crystal; space group; method; average volume per atom [Å³ per atom]
fluorite-type EuCl2; -; PBEsol; 26.5
Cr6HgGe; Pm-3; PET-OMat-S (machine-learned potential); 13.0